compound & symmetry & case & functional & remark & result & expt. \\
\hline
Pt4GePb & P-6m2 & - & DFT-PBEsol & - & formation enthalpy -0.01 eV per atom & - \\
SnZn$_4$O$_5$ & R3m, rhombohedral & - & DFT-PBE & - & formation enthalpy -1.29 eV per atom & - \\
SiGe & P3m1 & at 2 GPa & DFT-HSE06 & - & calculated minimum direct band gap 1.223 eV & - \\
calcite-type InBO3 & R-3c & -3% biaxial strain in the (10-10) plane & PET-OMAD-S (machine-learned potential) & - & E$_{strained}$ − E$_{unstrained}$ 15.22 meV per atom; average in-plane normal stress (+ tensile, − compressive) -7.829 GPa & - \\
IrAl2 & P4/mmm & +1.5% uniaxial strain along [110], other dimensions held & MACE-MPA-0 (machine-learned potential) & - & E$_{strained}$ − E$_{unstrained}$ 2.615 meV per atom; applied uniaxial stress (σ > 0 for tension) 3.225 GPa & - \\
B2 MgAg & - & -1.5% (001) biaxial strain & DFT-PBE & - & calculated density 5.999 g/cm^3; mean nearest-neighbour (NN) spacing 2.876 Å; shortest Mg–X distance (X in the first shell) 2.876 Å; maximum distance from Mg to its first-shell neighbors 2.876 Å; ε$_{zz}$ (z normal to the (001) plane) 1.801 % & unstrained MgAg (beta', Pm-3m): density 6.07 g/cm³ (single crystal, 200 K) \\
Ba$_2$SnTiO$_6$ & Fm$\bar{3}$m, cubic & +1% (001) biaxial strain & rigid-ion Morse (force field) & - & average volume per atom 13.5 Å^3/atom & - \\
trigonal Se & P3221 & - & DFT-PBEsol & - & calculated density 5.451 g/cm^3; mean nearest-neighbour (NN) spacing 2.442 Å; a 4.031 Å; unit-cell parameter c 5.128 Å; average of the 6 shortest interatomic distances from the Se site 2.926 Å & density 4.8 g/cm³ (grey, 298 K), a = 4.364, c = 4.959 Å (metallic, hexagonal A8, 298 K) \\
ordered AlP$_{0.25}$As$_{0.5}$Sb$_{0.25}$ & Pm, monoclinic & -2.25% (010) biaxial strain & DFT-PBEsol & - & E$_{strained}$ − E$_{unstrained}$ 10.37 meV per atom; average in-plane normal stress (+ tensile, − compressive) -3.046 GPa & - \\
ZrGe & Cmcm, orthorhombic & - & DFT-PBE & - & formation enthalpy -0.58 eV per atom & - \\
hcp Ir & P6$_3$/mmc, hexagonal & -2% (0001) biaxial strain & SevenNet-0 (machine-learned potential) & without LO-TO splitting & highest Γ-point phonon frequency 102 cm⁻¹ & - \\
tetragonal Al$_2$LuO$_6$Y & #121 & pressure: 5 GPa & DFT-r2SCAN & without LO-TO splitting & highest Γ-point phonon frequency 833 cm⁻¹ & - \\
NiCuAl & F$\bar{4}$3m, cubic & - & DFT-PBE & - & average DOS within approximately ±0.2 eV of the Fermi level 0.503 states/eV per atom; mean Fermi velocity ⟨v$_F$⟩ 6.932 10⁵ m/s; G$_{Hill}$ 11.89 GPa; Young's modulus (Voigt–Reuss–Hill average) 34.45 GPa; elastic stiffness constant C$_{11}$ 131.7 GPa; elastic stiffness constant C$_{12}$ 103.3 GPa & - \\
InGa$_5$N$_6$ & Cm, monoclinic & +2% (001) biaxial strain & DFT-PBE & - & electron effective mass 0.11 m₀ & - \\
AgTlS2 & I-4m2 & - & SevenNet-l3i5 (machine-learned potential) & doubtful: it relaxed to a cell whose proportions differ from the given one's by over 8% & average volume per atom 23.1 Å^3/atom & - \\
ordered Ba$_{0.5}$Sr$_{0.5}$CrO$_3$ & Fm$\bar{3}$m, cubic & - & DFT-PBEsol & - & a 7.681 Å; calculated density 6.229 g/cm^3; mean nearest-neighbour (NN) spacing 2.079 Å; shortest Ba–X distance (X in the first shell) 2.716 Å; maximum distance from Ba to its first-shell neighbors 2.716 Å & - \\